First-principles data

formula & symmetry & system & functional & remark & result & measured \\
\hline
GaTe & - & 2D sheet & PBE0@PBE & - & ionization potential 6.04 eV & - \\
PtVTe$_{4}$ & P2/m & at 8 GPa & PBE & - & magnetic moment 0.28 μ_B/atom & - \\
Co2Ni2SnGe & P3m1 & - & PBEsol & - & crystallographic density D$_{x}$ 9.621 g/cm³; mean nearest-neighbour distance 2.409 Å; lattice parameter a 4.062 Å; lattice parameter c 5.153 Å; mean distance d$_{avg}$ of the 11 nearest atoms from the Sn site 2.601 Å & - \\
L12 FePt$_{3}$ & Pm$\bar{3}$m & - & PBEsol & not the ground state & density of states within about 0.2 eV of the Fermi energy 1.125 states/eV per atom; ⟨v$_{F}$⟩ 2.985 10⁵ m/s; spin polarization around the Fermi energy -35.43 %; largest atomic spin magnetic moment 3.267 μ_B & ordered moment 3.3 μB (Cu3Au type, for Fe, atomically ordered, neutron diffraction) \\
InSc$_{3}$N$_{4}$ & P2$_{1}$/m & - & r²SCAN & - & orientationally averaged effective hole mass (harmonic average) 0.553 mₑ & - \\
Pb3WS6 & Fm-3m & - & PBEsol & doubtful & density of states within about 0.2 eV of the Fermi energy 0.365 states/eV per atom & - \\
Y2Sc3Al2InN8 & Pmm2 & +5.4% shear strain between [100] and [010] & PBEsol & - & computed direct band gap 0.489 eV & - \\
Ni$_{3}$PdSiGe$_{3}$ & Pm & - & PBEsol & - & lattice parameter a 5.388 Å; lattice parameter b 3.436 Å; lattice parameter c 5.834 Å; crystallographic density D$_{x}$ 8.126 g/cm³; mean nearest-neighbour distance 2.344 Å; angle between the a and c axes of the conventional cell 90.20 degrees & - \\